DFT results

According to r²SCAN+rVV10 with HSE06 band edges, the DyNiSb(110)/CuGaSe2(110) heterojunction (remark: 4f levels left out) has a valence offset (film less substrate) of 0.533 eV and a conduction offset (film less substrate) of -0.399 eV.
At the r²SCAN+rVV10 with HSE06 band edges level, the BaO2(001)/NiSi3P4(100) heterojunction shows a valence offset (film less substrate) of -0.230 eV and a conduction offset (film less substrate) of 2.71 eV.
According to r²SCAN+rVV10 with HSE06 band edges, the RbBr(110)/TaRuSb(110) heterojunction has a valence offset (film less substrate) of -3.70 eV and a conduction offset (film less substrate) of 0.417 eV.
At the r²SCAN+rVV10 with HSE06 band edges level, the AlAsO4(0001)/ZrS2(0001) heterojunction shows a valence offset (film less substrate) of -1.64 eV and a conduction offset (film less substrate) of 2.92 eV.
According to r²SCAN+rVV10 with HSE06 band edges, R-3m KPrS2(10-14) on Pm-3m SrTiO3(100) (remark: 4f levels left out) has a valence offset (film less substrate) of 1.47 eV and a conduction offset (film less substrate) of 1.21 eV.
When the interface of GaN with ZnGeN2 is measured, the valence band offset is 1.55 eV (ZnGeN2's edge is the higher, film, average of Zn 3d and Ge 3d results, XPS). At the r²SCAN+rVV10 with HSE06 band edges level, the hexagonal GaN(10-10)/ZnGeN2(100) heterojunction shows a valence offset (film less substrate) of 0.0851 eV and a conduction offset (film less substrate) of 0.0201 eV.
At the r²SCAN+rVV10 with HSE06 band edges level, the NaCl(110)/Sr2In2O5(100) heterojunction shows a valence offset (film less substrate) of -2.28 eV and a conduction offset (film less substrate) of 2.10 eV.
At the r²SCAN+rVV10 with HSE06 band edges level, the K2PdCl6(110)/RbGeI3(110) heterojunction shows a valence offset (film less substrate) of -2.63 eV and a conduction offset (film less substrate) of -0.855 eV.
According to r²SCAN+rVV10 with HSE06 band edges, P63/mmc ScAl3C3(0001) on Pnma LaYO3(110) has a valence offset (film less substrate) of 3.95 eV and a conduction offset (film less substrate) of -1.68 eV.
At the r²SCAN+rVV10 with HSE06 band edges level, the PrAlO3(10-14)/CuInS2(110) heterojunction (remark: 4f levels left out) shows a valence offset (film less substrate) of -2.91 eV and a conduction offset (film less substrate) of 1.35 eV.
According to r²SCAN+rVV10 with HSE06 band edges, P-4m2 CdZnTe2(112) [zincblende (110)] on Cc Cu2SiS3(010) has a valence offset (film less substrate) of 0.445 eV and a conduction offset (film less substrate) of -0.531 eV.
At the r²SCAN+rVV10 with HSE06 band edges level, the PrNbO4(010)/Ta3N5(110) heterojunction (remark: 4f levels left out) shows a valence offset (film less substrate) of -2.57 eV and a conduction offset (film less substrate) of 0.432 eV.